PET-OMAD-S (machine-learned potential) predicts that Mg5Sn2 (C2/m) has a bulk modulus B0 of 43 GPa.